Simulation summary

Crystal  Case  Functional  Remark  ETS − E(separated reactants) [eV]  Activation barrier from the adsorbed state [eV]  E(adsorbed products) − E(separated reactants) [eV]  ΔE_rxn (separated reactants → separated products) [eV]
non-crystalline SiO2 with 4.1 surface OH groups per square nanometer  reaction O-H* + Hf(NMe2)4 → O-Hf(NMe2)3* + HNMe2 (Hf(NMe2)4 = tetrakis(dimethylamido)hafnium) at a full inhibitor layer of tris(dimethylamino)(methyl)silane (bound by SiMe(NMe2)3 + H* → SiC5H15N2* + C2H7N; 1.4 per nm²), 1.45 nm² supercell  optB88-vdW//r2SCAN+rVV10  not checked against measurements; one patch of a glass that a learned potential made; the slab has a lower form  -0.69  0.54  -1.37  -1.00